Computed values

Within GGA-PBEsol, tetragonal Li2 Lu1 S4 Y1 [I-4m2, No. 119] is found to have a polycrystalline longitudinal sound velocity of 5.149 km/s, an isotropic aggregate V_S of 3.066 km/s and a Debye temperature from elastic constants of 376.6 K.

The point defect Zn_Sn (site 4 of 4) in hexagonal Au2 In1 Sn3 [P-6m2, No. 187] (sublattice concentration 1/18) was studied in r2SCAN+D3(BJ)-ATM (remark: doubtful), where its ΔE_sub equals 0.32 eV.